First-principles data

crystal & system & theory & remark & oxygen K-edge photoabsorption onset (defined by σ reaching 0.25 Mb) [eV] & O K-edge absorption centroid position in the 528–548 eV window [eV] & energy position of peak 1 of 3 in the O K-edge X-ray absorption near-edge structure [eV] & energy of the 2nd of 3 maxima in the oxygen K-edge X-ray absorption spectrum [eV] & O K-edge XAS peak energy E$_{peak}$ (3rd of 3) [eV] \\
\hline
amorphous InGaZnO4 (cooled at 3 K/ps) & O atom (neighbours Ga at 1.77 Å (which has 4 O), Zn at 1.94 Å (4 O), In at 2.15 Å (5 O); 1.8 Å from the defect) at an O vacancy (charge +2; the missing O was bonded to 1 In, 1 Ga and 1 Zn; nearest metals Ga at 2.2 Å, In at 2.3 Å, Zn at 2.3 Å, Zn at 2.7 Å and Zn at 3.2 Å), 1 eV broadening, energy scale calibrated to ZnO's measured peak & r2SCAN with half a core hole & such values missed their lab check; a learned potential made the glass & 531.93 & 539.03 & 534.1 & 541.2 & 545.8 \\